Computed values

Crystal & Symmetry & System & lab value & Theory & Net moment [μB per atom] \\
\hline
MnRh$_{2}$In & P4/mmm & +2% biaxial strain in the (001) plane, other dimensions held & - & hybrid DFT (HSE06) & 1.23 \\
Mn$_{2}$Fe$_{3}$Pd$_{2}$ & I4mm & - & - & DFT-PBEsol & 1.48 \\
Sr4CrFeO6 & C2/m & -0.8% uniaxial strain along [001] & - & vdW-DF2 & 0.17 \\
YV2Fe10 & Immm & - & YV2Fe10 (ThMn12 type, I4/mmm): saturation moment per atom 1.31 μB (average per 3d transition metal atom) & DFT-PBE & 1.28 \\
Mn$_{4}$Fe$_{2}$InGa & Pmmm & on the lattice of Mn4Fe2AlGa & - & DFT-PBEsol & 1.38 \\
Fe$_{3}$Zn & R-3m & spins ferromagnetic & - & DFT-PBEsol & 0.89 \\
CuPbF$_{6}$ & P-31c & - & - & DFT-PBEsol & 0.12 \\
Ti2Co3Al & P4/mmm & -1.5% biaxial strain in the (001) plane & - & DFT-PBEsol & 0.25 \\
Co$_{3}$Ni$_{7}$ & Amm2 & +2% uniaxial strain along [100], other dimensions held & - & DFT (r2SCAN) & 1.05 \\
Ti$_{3}$Ru & Fm-3m & at 7.5 GPa & - & BEEF-vdW & 0.43 \\
ErP & P63/mmc & - & - & DFT-PBEsol & 1.39 \\
Co4Pd3 & C2/m & spins ferromagnetic & - & BEEF-vdW & 1.14 \\